formula & space group & functional & remark & result \\
\hline
Mg5Ag2P4 (0 0 1) surface & #121 & r2SCAN meta-GGA & - & specific surface energy 0.76 J/m^2 \\
Be2B3C2N7 & #1 & HSE06 hybrid DFT & - & calculated min. direct gap 3.40 eV \\
fluorite-type CoSi2 & Fm-3m & DFT-LDA & - & reflectance at a wavelength of 58.4 nm from time-dependent density functional theory 19.3 %; reflectance at a wavelength of 30.4 nm from time-dependent density functional theory 0.35 %; 1/α at 58.4 nm (TDDFT) 14.7 nm; 1/α at 30.4 nm (TDDFT) 51.2 nm \\
Ti16O31 & #38 & PBEsol+U & without LO-TO splitting & highest Γ-point phonon frequency 1513 cm^-1 \\